DFT results

With r²SCAN+D3(BJ), we obtain for Sr2MgCl6 [C2/m, No. 12] an average Cl-site bond length (3 nearest neighbors) of 2.823 angstrom.